{"compound": "B4PAsSb2", "space_group": "I-42m", "system": "point defect Sb_P (q = 0), 40-atom supercell", "method": "HSE06", "average displacement of first-nearest-neighbor atoms away from the defect site [Å]": 0.226, "largest host-atom relaxation distance [Å]": 0.226}
{"compound": "AgPd2AuO4", "space_group": "P2/m", "system": "point defect V_O (q = 0) (4-fold site), 24-atom supercell", "method": "r²SCAN", "average displacement of first-nearest-neighbor atoms away from the defect site [Å]": -0.196, "largest host-atom relaxation distance [Å]": 0.447}
{"compound": "Sr2IrN2", "space_group": "I4/mmm", "system": "point defect V_Sr (q = 0), 25-atom supercell", "method": "r²SCAN", "average displacement of first-nearest-neighbor atoms away from the defect site [Å]": 0.202, "largest host-atom relaxation distance [Å]": 0.251}
{"compound": "4H-germanium carbide", "system": "point defect V_Ge (q = 0) (site 1 of 2), 32-atom supercell", "method": "r²SCAN", "average displacement of first-nearest-neighbor atoms away from the defect site [Å]": 0.198, "largest host-atom relaxation distance [Å]": 0.212}
{"compound": "Cr2FeGaN", "space_group": "P4/mmm", "system": "point defect Cr_Fe (q = 0), 30-atom supercell", "method": "r²SCAN", "remark": "doubtful: the cell may not be fully relaxed", "average displacement of first-nearest-neighbor atoms away from the defect site [Å]": 0.024, "largest host-atom relaxation distance [Å]": 0.203}
{"compound": "Co3Ga3Ge", "space_group": "R-3m", "system": "point defect Ge_Co (q = 0), 28-atom supercell", "method": "r²SCAN", "average displacement of first-nearest-neighbor atoms away from the defect site [Å]": 0.112, "largest host-atom relaxation distance [Å]": 0.208}
{"compound": "Mn3GaVSe8", "space_group": "R3m", "system": "point defect v_Se (q = 0) (next to 1 Ga and 3 Mn), 26-atom supercell", "method": "r²SCAN", "average displacement of first-nearest-neighbor atoms away from the defect site [Å]": -0.028, "largest host-atom relaxation distance [Å]": 0.504}
{"compound": "BiTeO4", "space_group": "Cc", "system": "point defect Te_Bi (q = 0) (8-fold site), 24-atom supercell", "method": "r²SCAN", "average displacement of first-nearest-neighbor atoms away from the defect site [Å]": -0.039, "largest host-atom relaxation distance [Å]": 0.273}